crystal	symmetry	system	method	result
ordered In0.5Ga0.5S	Pmn21, no. 31	-1.6% [010] uniaxial strain	HSE	calculated E_g (direct) 2.938 eV
LuY2N3	Imm2	-	DD-PBE0	calculated E_g (direct) 3.343 eV
Ag2CdHfS2Te2	Fmm2, no. 42	-	HSE	calculated E_g (direct) 1.670 eV; directional harmonic mean hole mass ⟨1/m_h*⟩⁻¹ 0.571 m_e
Ag3F7Ti	Cm, no. 8	-	MS0	calculated E_g (direct) 2.046 eV
N2Te	Fd-3m, no. 227	constrained to the WN2 lattice	HSE	calculated E_g (direct) 0.677 eV
ordered Al0.5Sc0.5N	C2/m, no. 12	-	RS-DDH	calculated E_g (direct) 2.319 eV
ordered ScSi0.5Ge0.5Se3	R3, no. 146	biaxially strained by -4.5% in the (0001) plane, cell otherwise fixed	TM	calculated E_g (direct) 1.200 eV
AlAsHRb	P3m1, no. 156	-	GW (G₀W₀@HSE06)	calculated E_g (direct) 3.572 eV